Calculated properties

We ran hybrid DFT (HSE06) on P on O's site in InGaZnO4 (P2/m) (Ga and Zn ordered in rows, charge 0, spin 1/2, on the O site with 2 Ga and 2 Zn at a mean 2.03 Å, about Cs symmetry, nucleus: Zn with 4 O at 1.92 to 2.04 Å and 1 P at 2.42 Å, 2.42 Å from the atom with the most spin) (remark: this charge is never the stable one) and found that its C_Q(⁶⁷Zn) is -9.05 MHz, its asymmetry parameter η is 0.18, its atomic spin population (Voronoi partitioning) is 0.080 electrons, its site-projected net spin of s character (PAW sphere) is 0.005 electrons, its p-projected spin magnetization within the atom's PAW sphere is 0.010 electrons and its atomic d spin population ρ_d (PAW sphere) is 0.040 electrons.
When a N–Zn defect pair (N_Si–Zn_Si) in Si (charge 0, spin 1/2, about Cs symmetry, nucleus: Zn with 3 Si at 2.39 to 2.48 Å and 1 N at 2.40 Å, part of the defect, 2.48 Å from the atom with the most spin) is calculated with PBEsol on HSE06 geometries, the C_Q(⁶⁷Zn) is -27.2 MHz and the atomic spin population (Voronoi partitioning) is 0.082 electrons.
We ran r²SCAN on HSE06 geometries on substitutional Pt on the Zn site (Pt_Zn) in ZnO (charge +1, spin 1/2, about Cs symmetry, nucleus: Zn with 4 O at 1.95 to 2.03 Å, 3.07 Å from the atom with the most spin) and found that its C_Q(⁶⁷Zn) is 18.6 MHz and its atomic spin population (Voronoi partitioning) is 0.001 electrons.
We ran PBEsol on HSE06 geometries on substitutional Zn on the Si site (Zn_Si) in β-Si₃N₄ (charge -1, spin 1/2, about Cs symmetry, nucleus: Zn with 4 N at 1.91 to 1.99 Å, part of the defect, 1.99 Å from the atom with the most spin) and found that its C_Q(⁶⁷Zn) is 12.4 MHz and its atomic spin population (Voronoi partitioning) is 0.018 electrons.